First-principles data

| compound | system | method | mean length of its Si-N bonds to the surface (before the kick) [Å] | Si-N bond length within the group (before the kick) [Å] | mean N-H bond length within the group (before the kick) [Å] | net Bader (AIM) charge on the group in the pre-recoil state [e] | q_Bader of the kicked Si (before the kick) [e] | pre-recoil average Bader net charge of the nitrogen atoms bonded to it [e] |
|---|---|---|---|---|---|---|---|---|
| β-Si3N4(10-10) surface with 4.5 NH2/nm² and 4.5 NH/nm² | recoil ejection of Si(NH2) from the surface, center-of-mass impulse on Si(NH2) along the outward normal, with its Si atom 2.23 Å below the highest atom and 3 Si-N bonds to the substrate, cell area 1.32 nm², T = 0 K | DFT (r2SCAN) | 1.73 | 1.73 | 1.02 | 2.32 | 3.08 | -2.31 |